First-principles data

Compound; Space group; Theory; Orientation-averaged linear CTE (100 K) [ppm/K]; Orientation-averaged linear CTE (200 K) [ppm/K]; Orientation-averaged linear CTE (300 K) [ppm/K]; Orientation-averaged linear CTE (400 K) [ppm/K]; Orientation-averaged linear CTE (500 K) [ppm/K]; Orientation-averaged linear CTE (700 K) [ppm/K]
ordered Ge0.125Si0.875; P-43m, no. 215; DFT-r2SCAN; 0.2; 2.2; 3.4; 4.0; 4.3; 4.6
SrCu2O3; Cmmm, no. 65; DFT-r2SCAN; 5.8; 9.9; 11.5; 12.3; 12.7; 13.0